DFT results

Formula & Space group & System & Functional & Remark & Result & lab value \\
\hline
Ta$_5$V$_2$C$_7$ & R-3m & - & r2SCAN+SOC & - & density of states within about 0.4 eV of the Fermi energy 0.369 states/eV per atom & - \\
HfNi$_4$Au & F-43m & - & HSE03 & - & density of states within about 0.4 eV of the Fermi energy 0.472 states/eV per atom & - \\
RhCu5 & Cmmm & - & MS1 & - & density of states within about 0.4 eV of the Fermi energy 0.573 states/eV per atom & - \\
Sc$_3$PtNi$_2$ & P4/mmm & - & LDA & - & density of states within about 0.4 eV of the Fermi energy 0.679 states/eV per atom & - \\
Cu$_4$Si & I4/m & - & HSEsol & - & density of states within about 0.4 eV of the Fermi energy 0.186 states/eV per atom & - \\
TaMo2 & P-3m1 & - & vdW-DF3-opt1 & - & density of states within about 0.4 eV of the Fermi energy 0.570 states/eV per atom & - \\
Hf3Rh2In3 & P-62m & Pt substituting for Rh, 1 in 6 & PBEsol & doubtful & density of states within about 0.4 eV of the Fermi energy 0.479 states/eV per atom & - \\
Ba$_2$Nb$_5$O$_9$ & P4/mmm & Ca$_{\mathrm{Nb}}$ center (4-fold site), 1 out of 10 & r²SCAN & - & density of states within about 0.4 eV of the Fermi energy 0.247 states/eV per atom & - \\
Ag$_2$RhBr$_6$ & P-31m & neutral O$_{\mathrm{i}}$ center, supercell of 27 atoms & r2SCAN+D3(BJ) & - & density of states within about 0.4 eV of the Fermi energy 0.713 states/eV per atom & - \\
ZrNbZn$_6$ & P4/mmm & Ag$_{\mathrm{Zn}}$ center (next to 4 Nb and 8 Zn), 1 out of 24 & r²SCAN & - & density of states within about 0.4 eV of the Fermi energy 0.531 states/eV per atom & - \\
Co2Ni3 & I4/mmm & - & r²SCAN & - & density of states within about 0.4 eV of the Fermi energy 0.873 states/eV per atom; spin polarization around the Fermi energy -69.18 %; Voigt–Reuss–Hill shear modulus 93.71 GPa; VRH-averaged elastic modulus E 246.5 GPa; largest local magnetic moment (spin contribution) 1.983 μB; VRH Poisson's ratio 0.315 & Co0.4Ni0.6 (alloy, Fm-3m): Young's modulus = 199.07 GPa (film, electrodeposited) \\
TiHf$_2$TaSe$_8$ & P2/m & Sb$_{\mathrm{Se}}$ center (site 2 of 4), 1 out of 16 & HSE06+D3(BJ) & - & density of states within about 0.4 eV of the Fermi energy 0.237 states/eV per atom & - \\